{"formula": "copper", "sg": "Fm-3m, cubic", "case": "F_Cu + N_i defect complex, 108-atom host supercell, defects separated by 2.62 Å, no host atom adjacent to both, 5 copper atoms next to the nitrogen", "xc": "r²SCAN", "shortest N-Cu interatomic distance [Å]": 1.88}